Computed values

binary-encounter-Bethe (BEB) theory on G0W0 levels//ωB97X-D3(BJ) predicts that gaseous SO2Br2 (name: dibromodioxosulfur) (remark: not checked against measurements) has an electron-impact ionization rate coefficient (Maxwellian electrons, kT = 2 eV) of 2e-16 m³/s, an electron-impact ionization rate coefficient (Maxwellian electrons, kT = 3 eV) of 2.1e-15 m³/s, an electron-impact ionization rate coefficient (Maxwellian electrons, kT = 5 eV) of 1.5e-14 m³/s and an electron-impact ionization rate coefficient (Maxwellian electrons, kT = 10 eV) of 8.6e-14 m³/s.

RPBE gives Hf diffusion along the coincidence interface between Cu (111) and the Ta-terminated (0001) face of WC-type TaN (periodic interface cell with 4:3 surface cells, 30° between the lattices, TaN strain -0.6% × -0.6%) (remark: the same calculation in r2SCAN missed its lab check; an idealized interface; may depend on the cell's width) an activation energy including any defect formation (along [-101]) of 0.82 eV, an activation energy including any defect formation (along [1-21]) of 0.82 eV, an activation energy in the easiest direction minus the bulk's of -0.63 eV and an activation energy in the easiest direction minus the bulk's, plus the segregation energy of -0.90 eV.

LAK on r2SCAN geometries predicts that an In atom (bonded to 5 O; 3.01 Å from the defect) at an O vacancy (charge 0; the missing O was bonded to 3 In; nearest metals In at 1.7 Å, In at 2.3 Å, In at 2.5 Å, In at 3.0 Å and In at 3.2 Å) in amorphous In-Zn-O with In:Zn = 2:1 (remark: such values missed their lab check, which had only other elements; a learned potential made the glass; the structure isn't a minimum in HSE06) has a quadrupole coupling C_Q of ¹¹⁵In of 116 MHz.

PBEsol on r2SCAN+rVV10 geometries predicts that a free-standing GeO2(001) thin film (rutile, P42/mnm, 10 cation layers) ((2×2) surface cell of 78 Å², 4 H2O adsorbed per side) (remark: not checked against measurements) has an energy relative to the bulk rutile (P42/mnm) phase and free H2O at 0 K of 111.9 meV per cation.